With MS-B86bl, we obtain for Pt2 S1 Se5 Zr1 [No. 156] (+2.25% axial strain in the [0001] direction) a calculated energy gap of 0.00 eV.

With HSEsol, we obtain for Ba1 Ga1 Zn3 [No. 107] a bulk modulus K of 51 GPa.

Calculations on Ag3 Au1 La2 [No. 25] (at 1 gigapascals) with DFT-r2SCAN yield an a-axis length of 3.666 angstrom, a unit cell dimension b of 4.772 angstrom, a unit-cell edge length c of 8.285 angstrom, a mass density of 9.147 g/cm^3, a ⟨d_NN⟩ of 2.920 angstrom and a minimum first-shell coordination distance d_min of La of 3.257 angstrom.

With HSE06+D3(BJ), we obtain for Si1 Te1 [No. 36] ((010) in-plane biaxial strain of -3%) a calculated energy gap of 0.89 eV. As measured, unstrained Si1 Te1 (amorphous) has an optical gap of 1.24 eV (mobility edge to mobility edge transition, pump-probe reflectivity).

With DFT-r2SCAN, we obtain for D022 VAl3 (+0.8% axial strain in the [100] direction) a unit-cell edge length c of 8.234 angstrom, a mass density of 3.776 g/cm^3, a ⟨d_NN⟩ of 2.654 angstrom, a minimum first-shell coordination distance d_min of Al of 2.654 angstrom, a distance from Al to its farthest first-shell neighbor of 2.796 angstrom and an avg. transverse strain ε_T of -0.193 %. Experimentally, unstrained VAl3 (D0_22, I4/mmm) has a = 3.78, c = 8.33 Å.

Calculations on CaO2 [Immm] with MACE-MPA-0 (machine-learned potential) yield a mean atomic volume of 13.1 Å³ per atom.

With PET-OMat-S+D3(BJ) (machine-learned potential), we obtain for KSbSe2 [R-3m] an enthalpy of formation of -0.72 eV atom⁻¹.

Calculations on F1 Gd1 Se1 [No. 129] with DFT-PBEsol yield a mean atomic volume of 17.7 Å³ per atom.

With TM, we obtain for Hg1 O1 Sb1 Se1 [No. 5] a calculated energy gap of 0.47 eV.

With DFT-HSE06, we obtain for VGe2 [I4/mmm] a lowest optical-branch frequency at the BZ center (negative for an imaginary mode) of 169.6 cm^-1.

Calculations on Na1 O4 Os1 Rb1 [No. 82] with DFT-PBEsol yield a bulk modulus K of 16 GPa.

Calculations on In5P4Sb [Imm2] with DFT-r2SCAN yield an a-axis length of 4.266 angstrom, a unit cell dimension b of 21.35 angstrom, a unit-cell edge length c of 6.022 angstrom, a mass density of 4.964 g/cm^3 and a ⟨d_NN⟩ of 2.582 angstrom.

Calculations on Al1 Ga1 N1 Sb1 [No. 26] with DFT-PBEsol yield a lowest optical-branch frequency at the BZ center (negative for an imaginary mode) of 43.69 cm^-1.

Calculations on Ag1 H6 In1 Ru1 [No. 149] with DFT-HSE06 yield a calculated energy gap of 1.61 eV.

Calculations on Cd1 Mn1 S2 [No. 25] with optB88-vdW+U (remark: not the ground state) yield a total magnetic moment per atom of 1.25 Bohr magnetons per atom.

Calculations on In4GaP3Sb2 [Imm2] with DFT-PBEsol yield a Debye temperature derived from elastic moduli of 253.1 K.